Calculated properties

We ran PBE on Ir₃HgN (Pm3̄m) and found that its formation energy is 0.73 eV per atom.